Simulation summary

wurtzite CoO(0001) with 5.7 bridging OH per nm² (a model of cobalt's native oxide) versus amorphous SiO2 with 4.1 OH per nm², initial uptake of MoCl5 after the inhibitor acetylacetone (enol) (100 Pa; a full layer wherever it stays), precursor at 10 Pa | transition-state theory on r²SCAN+rVV10 (no better than guessing on published processes) (remark: this method missed its lab check on sticking probabilities; first steps on ideal surfaces, not a film's selectivity; one patch of a glass that a learned potential made; the slab has a lower form; this approach missed its lab check on selectivity; uptake on SiO2 may be too low; uptake on oxidised Co may be too high) | log10 of the uptake rate on oxidised Co over that on SiO2 (250 °C) 1.0 | log10 of the uptake rate on oxidised Co over that on SiO2 (400 °C) 1.8